| crystal | symmetry | case | theory | result |
|---|---|---|---|---|
| monoclinic HfO2 | P21/c | Sc on Hf's site | HSE06 | net spin moment (charge 0) 1 μB; net spin moment (charge -1) 0 μB |
| La1 Ni1 Sb1 | F-43m, cubic | (100) slab, terminated by LaSb over Ni and, on the other side, terminated by Ni over LaSb | r2SCAN | mean surface energy 0.89 J/m²; filled surface states above valence top 0.26 eV; empty surface states below conduction bottom 0.19 eV; mean tensile surface stress averaged over directions -0.2 N/m |